Q: What does revPBE give for tetragonal hafnia (remark: doubtful: it includes the strain energy of another functional's geometry)?
A: The energy relative to the P21/c structure is 61.21 meV/atom.

Q: What does PET-OMat-S (machine-learned potential) give for cubic NaSb (Fm-3m, no. 225)?
A: The energy relative to the P21/c structure is 556.8 meV/atom.

Task: estimate the PBEsol result for anatase (titania).
Answer: energy relative to the P21/c structure -25.48 meV/atom

Q: What does optB86b-vdW give for ZrO2 (Pca21) (remark: doubtful: it includes the strain energy of another functional's geometry)?
A: The energy relative to the P21/c structure is 12.17 meV/atom.